At the r²SCAN level, AlBN2 (P-4m2) (remark: doubtful) shows a directionally averaged hole effective mass (harmonic mean) of 0.719 m₀. At the r²SCAN level, AlInScN3 (P3m1) (remark: doubtful) shows a directionally averaged hole effective mass (harmonic mean) of 0.694 m₀. According to MGGAC, BaAsH (P21/m) has a directionally averaged hole effective mass (harmonic mean) of 0.384 m₀. According to AM05, Bi2Ba2S5 (C2/m) has a directionally averaged hole effective mass (harmonic mean) of 0.357 m₀. According to r²SCAN, CaCsBrCl2 (P4/mbm) has a directionally averaged hole effective mass (harmonic mean) of 1.575 m₀, a Γ-point frequency of the computational cell's topmost phonon branch of 253.4 cm^-1 and a CsCaCl3–CsCaBr3 mixing energy (P4/mbm endmembers as reference) of 1.632 meV atom⁻¹. According to mBEEF, In2ScYN4 (P2/m) (remark: doubtful) has a directionally averaged hole effective mass (harmonic mean) of 0.447 m₀. According to GGA-PBEsol, Be2Hg2Se3S (Pm) has a directionally averaged hole effective mass (harmonic mean) of 0.258 m₀, a Voigt–Reuss–Hill shear modulus of 27.72 GPa, a Hill-averaged Young's modulus of 72.86 GPa, a Γ-point frequency of the computational cell's topmost phonon branch of 551.9 cm^-1, a ν_VRH of 0.314 and a vL (polycrystal) of 3.903 km s⁻¹. According to r²SCAN, RaTe3 (P-421m) (remark: doubtful) has a directionally averaged hole effective mass (harmonic mean) of 0.980 m₀. At the SCAN level, CaRbSbI6 (P312) (remark: doubtful) shows a directionally averaged hole effective mass (harmonic mean) of 7.802 m₀. At the r2SCAN+D3(BJ) level, In2NaCsO2 (Cm) shows a directionally averaged hole effective mass (harmonic mean) of 2.380 m₀. At the r²SCAN level, Al3Ag2CuS6 (C2) shows a directionally averaged hole effective mass (harmonic mean) of 0.767 m₀, a Γ-point frequency of the computational cell's topmost phonon branch of 457.2 cm^-1 and a CuAlS2–AgAlS2 mixing energy (P-4m2 endmembers as reference) of 16.69 meV atom⁻¹. At the BEEF-vdW level, ScLaF6 (Fm-3m) (remark: doubtful) shows a directionally averaged hole effective mass (harmonic mean) of 5.953 m₀. At the HSE level, AlCsH4 (F-43m) (remark: doubtful) shows a directionally averaged hole effective mass (harmonic mean) of 1.676 m₀. At the r2SCAN+rVV10 level, AlInCaCl4F2 (C2) (remark: doubtful) shows a directionally averaged hole effective mass (harmonic mean) of 2.809 m₀. According to GGA-PBEsol, Sr2BiSbO6 (R-3) has a directionally averaged hole effective mass (harmonic mean) of 1.187 m₀, a Voigt–Reuss–Hill shear modulus of 41.67 GPa, a Hill-averaged Young's modulus of 112.5 GPa, an elastic constant C11 of 220.1 GPa, an elastic constant C12 of 108.5 GPa and an elastic constant C13 of 75.64 GPa. At the r2SCAN+D3(BJ) level, Sr2V2O7 (C2/m) shows a directionally averaged hole effective mass (harmonic mean) of 2.884 m₀. At the GGA-PBEsol level, HfSiC2 (P63mc) shows a directionally averaged hole effective mass (harmonic mean) of 0.371 m₀, a Voigt–Reuss–Hill shear modulus of 55.18 GPa, a Hill-averaged Young's modulus of 149.7 GPa, an elastic constant C11 of 289.3 GPa and an elastic constant C12 of 101.9 GPa. At the GGA-PBEsol level, CsGeO6I (P312) (remark: doubtful) shows a directionally averaged hole effective mass (harmonic mean) of 2.909 m₀. At the SCAN+rVV10 level, TaLaN2S (P4mm) (remark: doubtful) shows a directionally averaged hole effective mass (harmonic mean) of 2.636 m₀. According to r²SCAN, AlGaInBAs3N (P1) (remark: doubtful) has a directionally averaged hole effective mass (harmonic mean) of 0.499 m₀. According to rVV10, Hg2PbSrO2S2 (P3m1) has a directionally averaged hole effective mass (harmonic mean) of 0.601 m₀, a Voigt–Reuss–Hill shear modulus of 15.37 GPa, a Hill-averaged Young's modulus of 42.50 GPa, an elastic constant C11 of 90.15 GPa and an elastic constant C12 of 49.49 GPa. At the rVV10 level, Zr3S3Se2Te (R3) shows a directionally averaged hole effective mass (harmonic mean) of 0.262 m₀, a Voigt–Reuss–Hill shear modulus of 20.98 GPa, a Hill-averaged Young's modulus of 52.19 GPa, an elastic constant C11 of 107.2 GPa and an elastic constant C12 of 24.37 GPa. At the LDA level, Cu2InAlS4 (I-42m) shows a directionally averaged hole effective mass (harmonic mean) of 0.318 m₀. According to GGA-PBEsol, RhIr3P4S4 (R3) has a directionally averaged hole effective mass (harmonic mean) of 0.506 m₀, a Voigt–Reuss–Hill shear modulus of 129.6 GPa, a Hill-averaged Young's modulus of 321.4 GPa, a Γ-point frequency of the computational cell's topmost phonon branch of 466.5 cm^-1, an IrPS–RhPS mixing energy (P213 endmembers as reference) of -0.269 meV atom⁻¹ and a ν_VRH of 0.240.